| Compound | System | Functional | Remark | Result |
|---|---|---|---|---|
| H2 on the Si-terminated RhSi(011) surface (MnP type, axes b < a < c) with a precoverage of 18.9 F per nm² | 1.58 nm² cell | r2SCAN+rVV10//rev-vdW-DF2 | the same calculation in rev-vdW-DF2 missed its lab check on clean surfaces; the surface itself rearranges; the layer rearranges into a lower form than its reference; an adsorbed state may be short-lived; the layer has a lower arrangement that the search missed; may include a further rebuilding of the surface | adsorbate binding energy (negative = attractive) -0.06 eV; change in adsorption energy relative to the clean surface (positive = weaker binding) 0.00 eV |
| Ni(CH2CHCH2)2_ad on the NiSi(111) facet terminated by both Ni and Si and already bearing CH3 at a surface density of 5.2 nm⁻² | 1.16 nm² cell | optB88-vdW//rev-vdW-DF2 | the same calculation in rev-vdW-DF2 missed its lab check on clean surfaces | adsorbate binding energy (negative = attractive) -0.65 eV |
| AlF3/Rh(100) | - | optB88-vdW//rev-vdW-DF2 | the same calculation in rev-vdW-DF2 missed its lab check | adsorbate binding energy (negative = attractive) -1.40 eV; formation energy, ΔE_form, using solid Al, HF gas and H2 gas as references -5.46 eV |
| H2 on pristine rutile-type SnO2(110) | coverage 0.78 per nm², intact | r2SCAN+rVV10 | depends on the slab's thickness; at best metastable, as a reacted form is lower in r2SCAN+rVV10 | electronic adsorption energy ΔE_ads, exothermic negative -0.24 eV |